According to HSE, KH2P (P2_1/m) has a calculated band gap of 3.04 eV.